Q: What does DFT-HSE06 give for cubic BeHg<sub>3</sub>S<sub>4</sub> (beryllium mercury sulfide) (P-43m, #215)?
A: The formation energy is -0.44 eV atom⁻¹.

Q: What does DFT-HSE06 give for BaSrCrTaO6 (F-43m) (remark: not the ground state)?
A: The formation energy is -2.96 eV atom⁻¹.

Task: estimate the DFT-HSE06 result for tetragonal NbRuCu intermetallic (I4mm, #107) (remark: doubtful: it includes the strain energy of another functional's geometry).
Answer: formation energy -0.19 eV atom⁻¹

Q: What does r²SCAN+rVV10 give for cubic MnNi<sub>3</sub>S<sub>4</sub> (manganese nickel sulfide) (P-43m, #215)?
A: The formation energy is -0.59 eV atom⁻¹.

Q: What does r²SCAN+rVV10 give for monoclinic Pd1 S2 Se1 Sn1 (C2/m, #12)?
A: The formation energy is -0.45 eV atom⁻¹.

Task: estimate the LAK result for W5Al (P4/mmm) (remark: doubtful: it includes the strain energy of another functional's geometry).
Answer: formation energy 0.12 eV atom⁻¹

Task: estimate the PET-OMAD-S+D3(BJ) (machine-learned potential) result for orthorhombic ordered Cs<sub>0.5</sub>Rb<sub>0.5</sub>Se (Pmc2<sub>1</sub>, #26).
Answer: formation energy -0.99 eV atom⁻¹

Task: estimate the optB88-vdW result for monoclinic LiScBr<sub>4</sub> (lithium scandium bromide) (P2/m, #10).
Answer: formation energy -2.06 eV atom⁻¹

Task: estimate the DFT-PBEsol result for trigonal As1 Ga5 In1 N5 (P3m1, #156).
Answer: formation energy -0.25 eV atom⁻¹

Task: estimate the DFT-r2SCAN result for hexagonal H1 Sc1 Te1 (P-6m2, #187).
Answer: formation energy -1.06 eV atom⁻¹

Task: estimate the DFT (LDA) result for tetragonal MgMnP (magnesium manganese phosphide) (P4/nmm, #129) (remark: doubtful: it includes the strain energy of another functional's geometry).
Answer: formation energy -0.41 eV atom⁻¹

Task: estimate the DFT-r2SCAN result for Li2SnMg2Te4 (C2/m).
Answer: formation energy -0.79 eV atom⁻¹

Q: What does DFT-PBEsol give for tetragonal SrYGa intermetallic (I4/mmm, #139)?
A: The formation energy is -0.35 eV atom⁻¹.

Task: estimate the vdW-DF3-opt1 result for YAgS2 (C2).
Answer: formation energy -1.47 eV atom⁻¹

Task: estimate the MACE-MPA-0+D3(BJ) (machine-learned potential) result for tetragonal YHfTaO<sub>6</sub> (yttrium hafnium tantalum oxide) (P4<sub>2</sub>nm, #102).
Answer: formation energy -3.51 eV atom⁻¹

Q: What does rVV10 give for hexagonal Ca<sub>2</sub>PdAuP<sub>2</sub> (calcium palladium gold phosphide) (P-6m2, #187)?
A: The formation energy is -0.95 eV atom⁻¹.

Task: estimate the DFT-HSE06 result for orthorhombic Sc<sub>2</sub>YN<sub>3</sub> (scandium yttrium nitride) (Cmcm, #63).
Answer: formation energy -1.94 eV atom⁻¹

Q: What does DFT-PBEsol give for MgZn4S3Se2 (R3m)?
A: The formation energy is -0.87 eV atom⁻¹.

Task: estimate the DFT-r2SCAN result for orthorhombic V<sub>3</sub>Li intermetallic (Cmmm, #65).
Answer: formation energy 0.19 eV atom⁻¹

Q: What does PET-OMat-S (machine-learned potential) give for cubic Ni<sub>4</sub>TiGe<sub>3</sub> (nickel titanium germanide) (Im-3m, #229)?
A: The formation energy is -0.24 eV atom⁻¹.

Task: estimate the PET-OMat-S (machine-learned potential) result for cubic Ca6 S6 Se2 Zr1 (Fm-3m, #225).
Answer: formation energy -1.99 eV atom⁻¹

Task: estimate the BEEF-vdW result for tetragonal SrMgHfPt<sub>2</sub> intermetallic (I-4m2, #119).
Answer: formation energy -0.80 eV atom⁻¹

Task: estimate the DFT-HSE06 result for Al4BP5 (R3m).
Answer: formation energy -0.50 eV atom⁻¹

Q: What does MACE-MPA-0 (machine-learned potential) give for orthorhombic MgInAlO<sub>4</sub> (magnesium indium aluminum oxide) (Imma, #74)?
A: The formation energy is -2.51 eV atom⁻¹.